DFT results

According to DFT-HSE06, ThLi2K2S4 (space group C2/m) (remark: doubtful) has a CBM effective mass of 0.82 m_0.

According to DFT-PBEsol, ordered KAuSe0.25S0.75 (space group Pm) has a CBM effective mass of 0.39 m_0.

At the AM05 level, SnAg2BaS3Se (space group P1) shows a CBM effective mass of 0.27 m_0.

At the DFT-PBEsol level, Mg3Te2Se (space group Immm) (remark: doubtful) shows a CBM effective mass of 0.23 m_0.

According to DFT-r2SCAN, ordered Ga0.6In0.4P0.8Sb0.2 (space group Cm) has a CBM effective mass of 0.09 m_0.

According to rVV10, Br2ICl (space group C2/m) has a CBM effective mass of 1.72 m_0.

According to DFT-r2SCAN, LaBr2Cl (space group Cmcm) has a CBM effective mass of 2.94 m_0.

According to mBJ, Ba3HfTi2O9 (space group P-3m1) has a CBM effective mass of 0.90 m_0.

At the DFT-PBEsol level, ordered ZnS0.25Se0.5Te0.25 (space group R3m) shows a CBM effective mass of 0.10 m_0.

At the rev-vdW-DF2 level, Al2TeS4 (space group C2/m) shows a CBM effective mass of 0.38 m_0.

According to DFT-PBEsol, AlLiRb2Cl6 (space group Fm-3m) has a CBM effective mass of 0.52 m_0.

At the LMBJ level, AlNaSe2 (space group C2) (remark: doubtful: the run may have ended in a false, metastable or unconverged electronic or spin state) shows a CBM effective mass of 1.39 m_0.

At the N12 level, FrBaF3 (space group R3c) shows a CBM effective mass of 0.45 m_0.

According to DFT-r2SCAN, antimonic sulfide (space group C2/c) has a CBM effective mass of 0.18 m_0.

At the r²SCAN+D3(BJ) level, Hf3SSe5 (space group P3m1) shows a CBM effective mass of 0.50 m_0.

At the DFT-PBEsol level, Ba2CsO6I (space group R3) (remark: doubtful) shows a CBM effective mass of 0.62 m_0.